Simulation summary

| Compound | Method | Remark | dTS(Ti-Cl), breaking bond [Å] | Imaginary frequency of the transition state (magnitude, rigid slab) [cm-1] | q_ads(TS), net Bader charge [e] | ZPE correction to the forward barrier [eV] |
|---|---|---|---|---|---|---|
| Ti(CH3)Cl2* → Ti(CH3)Cl* + Cl* on Si/Ti-terminated Ti5Si3(0001) | rev-vdW-DF2 | the program warned about an electronic state | 2.94 | 94 | -0.60 | -0.01 |